Computed values

inverse spinel MgGa2O4 [Imma] | MACE-MPA-0+D3(BJ) (machine-learned potential) | energy difference ΔE with respect to the Fd-3m phase -11.21 meV atom⁻¹
Sn3N4 [I-43d] | DFT-PBE | energy difference ΔE with respect to the Fd-3m phase 123.5 meV atom⁻¹
cubic AlV2O4, Imma input geometry | MACE-MPA-0 (machine-learned potential) (remark: not the ground state) | energy difference ΔE with respect to the Fd-3m phase 0.00 meV atom⁻¹
alpha-quartz GeO2 | PW91 (remark: doubtful: it includes the strain energy of another functional's geometry) | energy difference ΔE with respect to the Fd-3m phase -141.5 meV atom⁻¹
willemite-II Si3N4 | AM05 | energy difference ΔE with respect to the Fd-3m phase 15.44 meV atom⁻¹
Ge3N4 [I-43d] | PW91 (remark: doubtful: it includes the strain energy of another functional's geometry) | energy difference ΔE with respect to the Fd-3m phase -16.14 meV atom⁻¹
TiS2 [Pa-3] | DFT (LDA) (remark: doubtful: it includes the strain energy of another functional's geometry) | energy difference ΔE with respect to the Fd-3m phase 271.2 meV atom⁻¹